First-principles data

Crystal	Space group	Case	Method	Result
ScVO4(010)	P2/c	10.4 Å film	r2SCAN+rVV10	γ_surf 0.5 J m⁻²
La6GeBi2Te3	C2/m	neutral Bi interstitial, 36-atom cell	HISS	electronic density of states near the Fermi level (within about 0.4 eV) 0.293 states/eV per atom
Ca6HfO8	Fm-3m	-	MACE-MPA-0 (machine-learned potential)	volume 15 Å3/atom
KBiS2	P-3m1	(10-10) surface, 3.5 Å film	r²SCAN	average distance from each atom to its closest neighbor 2.821 Å; slab thickness d between the centres of the outermost atoms 1.519 Å; shortest nearest-neighbor distance 2.744 Å
normal spinel MgAl2O4	-	Zn dopant on a Mg site, 1 in 8	HSE06	substitutional energy 2.4 eV
La2ZnCd2Ga2	Cm	-	SevenNet-0 (machine-learned potential)	ΔEf -0.5 eV/atom
SnFBr	P2_1/m	free-standing 2D crystal, 1 layer	HSE06	calculated minimum direct band gap 3.871 eV
TiPt	-	film, in (110) orientation,, about 8 Å thick, with Au for the outermost Pt	r²SCAN	electronic density of states near the Fermi level (within about 0.2 eV) 0.879 states/eV per atom
ZrGe3	Cmcm	(001) surface, 11.5 Å film	HLE16	calculated bandgap 0.0 eV
Ca2Zn2SiGe	P-6m2	-	PET-OMAD-S (machine-learned potential)	bulk modulus B0 54 GPa
Ti3AuH3	Pm-3n	Bi dopant on a Ti site, 1 in 12	r²SCAN	average distance from the impurity site to the 4 nearest atoms 2.741 Å; relative change in volume per atom 4.362 %
GeSi2O6(001)	C2/c	9.0 Å film	HSE06	CBM depth below vacuum 5.3 eV